Calculated properties

InGaZnO4 (amorphous, low density, 5.53 g/cm³), O atom (bonded to 1 In, 1 Ga and 1 Zn; 3.84 Å from the defect) at interstitial H (charge -1; as a hydroxyl; nearest metals In at 2.5 Å, In at 2.7 Å, Ga at 2.9 Å, In at 3.0 Å and Ga at 3.0 Å) by r²SCAN (remark: such values missed their lab check; a learned potential made the glass; it may ionize in a larger cell; metals trap two of the electrons, and in HSE06 such forms are almost never as stable as charge +1) => ¹⁷O quadrupolar coupling constant C_Q 5.01 MHz, quadrupole asymmetry parameter η 0.69